First-principles data

Crystal  Space group  Method  Volume [Å^3/atom]
Ti3Ni2Ga3  P-62m  DFT-PBEsol  14.2